Calculated properties

[r²SCAN+SOC] monoclinic Ca3Pb2Se6Sn (C2/m): energy of mixing from CaPbSe2 and CaSnSe2 in the P4/mmm structure = -0.395 meV/atom
[PBEsol0] monoclinic Ca3PbSe6Sn2 (C2/m) (remark: doubtful: it includes the strain energy of another functional's geometry): energy of mixing from CaPbSe2 and CaSnSe2 in the P4/mmm structure = 0.664 meV/atom